| Crystal | Space group | Case | Theory | Remark | Isotropic surface stress f (tensile positive) [N/m] |
|---|---|---|---|---|---|
| Rh1 Sn2 | Cmce | (311) facet, Sn termination above 2 Sn | r2SCAN | - | 1.3 |
| Hf2 In3 Mg1 | Cmmm | (001) facet, half a plane of MgIn<sub>2</sub> termination above Hf<sub>2</sub>In | r2SCAN | - | 1.9 |
| Co2C | Pnnm | (101) surface, ending in Co over C | r2SCAN | - | 1.0 |
| Ca1 Cu1 Si3 Sr1 | Fmmm | (010) facet, half a plane of SrCa termination above CuSi<sub>3</sub> | r2SCAN | - | -0.2 |
| Al1 Si1 Sr1 | P-6m2 | (0001) facet, half a plane of Sr termination above AlSi | r2SCAN | - | 0.7 |
| Ba1 Ni1 O5 Pr2 | Immm | (010) facet, 2 O termination above BaPr<sub>2</sub>NiO | r2SCAN+U | 4f levels left out | 1.2 |
| NiAs-type PtSb | P63/mmc | (10-10) surface, ending in Sb over 2 Pt | r2SCAN | - | 0.9 |
| tetragonal calcium chloride | - | (100) facet, Cl termination above Ca | r2SCAN+rVV10 | - | 0.4 |
| Eu2BiS4 | Pnma | (101) surface, ending in Bi over S and Eu | r2SCAN | - | 0.6 |
| Cu2 Hf1 In1 | Fm-3m | (110) facet, Cu2 Hf1 In1 termination above Cu2 Hf1 In1 | r2SCAN | - | 2.5 |
| O3 V1 Zn1 | P-1 | (01-2) facet, 2 O termination above ZnV, 2 O and VO<sub>2</sub> | r2SCAN | - | 0.2 |
| Ag1 Pt5 Si1 | P4/mmm | (101) facet, half a plane of Pt termination above Pt and Pt | r2SCAN | - | 1.3 |
| B2 C2 Er1 | P4/mbm | (001) facet, half a plane of Er termination above B<sub>2</sub>C<sub>2</sub> | r2SCAN | - | 1.4 |
| Ag1 Mg2 Sr1 | Cmcm | (010) facet, Sr termination above 2 Mg | r2SCAN | - | 0.3 |
| La2 S5 Sn1 | Pbam | (221) facet, LaS termination above S | r2SCAN | - | 0.6 |
| Hf9Mo4Si | P63/mmc | (10-11) surface, ending in half a plane of Mo over Hf | r2SCAN | - | 2.2 |
| hafnium tritelluride | P2<sub>1</sub>/m | (100) facet, Te termination above Te and Hf | r2SCAN+rVV10 | - | -0.1 |
| ScNiC2 | P4/nmm | (100) surface, ending in ScNiC2 over ScNiC2 | r2SCAN | - | 1.3 |
| RhBe | Pm-3m | (111) surface, ending in half a plane of Rh over Be | r2SCAN | - | 2.6 |
| Y2IrGe2 | C2/m | (010) surface, ending in Y2IrGe2 over Y2IrGe2 | r2SCAN | - | 0.9 |
| Au2 Ca2 Pb1 | P4/mbm | (201) facet, Au termination above Ca | r2SCAN | - | 0.5 |
| β-Mn-type Pd<sub>3</sub>Ag<sub>2</sub>S | - | (100) facet, PdAg termination above PdS | r2SCAN | - | 1.1 |
| Ba1 Se4 Si1 Sn1 | P2<sub>1</sub>/m | (10-1) facet, Sn termination above Se | r2SCAN+rVV10 | - | 0.1 |
| UTeS | Pnma | (001) surface, ending in Te over U | r2SCAN | - | -0.4 |